{"formula": "InGaZnO4 in the amorphous phase", "case": "O atom (bonded to 2 In, 1 Ga and 1 Zn; 2.72 Å from the defect) at an O vacancy holding two H (charge 0; as two H on metals; the missing O was bonded to 1 Ga and 3 Zn; nearest metals Zn at 1.7 Å, Zn at 1.9 Å, Zn at 2.5 Å, Ga at 3.1 Å and In at 3.4 Å)", "xc": "r2SCAN", "remark": "such values missed their lab check; a learned potential made the glass", "¹⁷O quadrupole coupling constant (C_Q) [MHz]": 2.30, "EFG asymmetry parameter η": 0.57}